First-principles data

r2SCAN meta-GGA predicts that VNi4Pt4 [I4/mmm, tetragonal] has a ρλ along the worst axis of 11.2 ×10⁻¹⁶ Ω m² and a charge-current spin polarization P_j of 4 %. r2SCAN meta-GGA gives ZrPdGe [Pnma, orthorhombic] a B_0 of 161 GPa. r2SCAN+U gives CsWF6 [C2/c, monoclinic] a magnetization of 0.077 T. r2SCAN+rVV10 gives C8H8Br4 [P21/c, monoclinic] a C46 of -1.2 GPa. r2SCAN meta-GGA predicts that CsIn(HPO4)2 [P-1, triclinic] has a rigidity modulus of 26.0 GPa, a Young's modulus (Y) of 66.8 GPa, a transverse contraction ratio of 0.28, a mass per unit volume of 3.96 g cm⁻³, a bulk modulus −V(∂P/∂V) of 50.1 GPa and a universal anisotropy of 0.52. r2SCAN meta-GGA predicts that SmPS4 [I41/acd, tetragonal] has a rigidity modulus of 23.1 GPa, a Young's modulus (Y) of 58.6 GPa, a transverse contraction ratio of 0.27, a mass per unit volume of 3.61 g cm⁻³, a bulk modulus −V(∂P/∂V) of 41.9 GPa and a universal anisotropy of 0.17. r2SCAN shifted to the HSE06 gap predicts that CaBiO3 [P21/c, monoclinic] has a RI (long-wavelength limit) of 2.40, an optical dielectric constant of 5.74, a RI at 589 nm of 3.03, a long-wavelength refractive-index anisotropy of 0.105, a birefringence at 589 nm of 0.264 and a threshold energy for direct absorption of 1 per micrometer of 2.26 eV. r2SCAN meta-GGA predicts that La5Sc4Sn4 [I4/m, tetragonal] has a magnetization of 0.19 T and a spin polarization of the density of states at the Fermi level of 15 %.